3C-SiC [F-43m], Sc on C's site by DD-RSH-CAM => minimum Sc–Si interatomic distance in charge state +4 2.36 Å, distance of the Sc atom from the lattice site, charge +4 1.10 Å, minimum Sc–Si interatomic distance in charge state +3 2.35 Å, distance of the Sc atom from the lattice site, charge +3 1.10 Å, minimum Sc–C interatomic distance in charge state +2 2.14 Å, distance of the Sc atom from the lattice site, charge +2 1.32 Å